DFT results

* Y$_{2}$Gd$_{2}$O$_{4}$TeF$_{2}$ [I4/mmm, #139]: r2SCAN meta-GGA largest atomic magnetic moment 6.85 μB, magnetization 0.00 T, energy gain of the FM state over the most stable alternative spin configuration -3 meV per magnetic atom
* Ba3NiO4 [Pmmm]: r2SCAN+U heat of formation -2.4 eV per atom